Computed values

In the lab, unstrained PdTe (NiAs type, P63/mmc) shows a band gap of 0 eV (a metal, no gap). When kotulskite (PdTe) (+1% biaxial strain in the (0001) plane) is calculated with LDA, the calculated band gap is 0.00 eV.
When tetragonal Ir1 O1 P1 Y1 (P4/nmm) is calculated with HSE06, the calculated band gap is 0.00 eV.
When hexagonal InGaO3 (P63/mmc) (+0.8% biaxial strain in the (11-20) plane) is calculated with optPBE-vdW, the strain energy per atom is 1.067 meV atom⁻¹ and the direction-averaged in-plane stress σip (positive for tension) is 1.987 GPa.
We ran PBEsol on K2SrSnTe4 (I-42m) (+0.75% uniaxial strain along [100]) (remark: without LO-TO splitting) and found that its maximum zone-center phonon frequency (no LO-TO splitting) is 175 cm-1.